Li2O2Pd [Immm, orthorhombic] | PBEsol | B0 99 GPa
AsCdGaS [Pca21, orthorhombic] | r2SCAN+rVV10 | B0 67 GPa
HgI2O6 [P21, monoclinic] | r2SCAN+rVV10 | net magnetic moment μ 0.0 Bohr magnetons per atom
Zr2Rh2GeTe [P-4m2] | PBEsol | theoretical smallest direct gap 1.10 eV
La2MgO4 [P42/ncm] | r2SCAN | B0 126 GPa
Sr3V3Mo4S14F3 [P-6] | r2SCAN | mass density 4.12 g cm⁻³ | energy above the convex hull of competing phases 87 meV atom⁻¹ | cohesive energy 4.84 eV/atom
SrLaZnTl [Cmcm] | r2SCAN | mass density 6.37 g cm⁻³ | energy above the convex hull of competing phases 45 meV atom⁻¹ | cohesive energy 2.72 eV/atom | DOS at EF 0.72 per eV per atom
Tl8Cd3Zn9Te16 [P1] | r2SCAN | net magnetic moment μ 0.0 Bohr magnetons per atom
cubic In2O3 | r2SCANh, of the electrons alone, at long wavelengths | birefringence 0.000 | refractive index n 2.014 [measured: refractive index 2.08 (cubic, Tl2O3 type, at 589.3 nm)]
Al11Cu5Li16 [P-4m2, tetragonal] | r2SCAN | mass density 2.62 g cm⁻³ | energy above the convex hull of competing phases 14 meV atom⁻¹ | cohesive energy 2.83 eV/atom | DOS at EF 0.25 per eV per atom
GaMg2N4Sb [Pmn21, orthorhombic] | r2SCAN | ΔHf -0.6 eV/atom
Cd3SSe2 [Cc, monoclinic] | r2SCAN+rVV10 | net magnetic moment μ 0.0 Bohr magnetons per atom
O3Ti2 [Pbcn, orthorhombic] | r2SCAN+U | optical birefringence at 589 nm 0.153
Ba2Te7O16 [C2] | HSE06 | volume per atom 19 Å³/atom
B4Co4CuFeNi2 [Pm, monoclinic], (301) surface | r2SCAN | γ_surf 2.7 J/m2
BiTe4Y2 [Imma, orthorhombic], (010) surface | r2SCAN+rVV10 | γ_surf 0.4 J/m2